Calculations on Ti on Si's site next to interstitial C in 4H-SiC (space group P63mc) (4H polytype, charge -1, Cs symmetry, local vibrational mode: the 3rd highest of 3, mostly of atoms other than the defect's C, in a phonon gap) with r2SCAN (remark: its lab check passed, but had no case like this) yield a Δω_harm (¹²C→¹³C at defect C) of -1.3 cm⁻¹.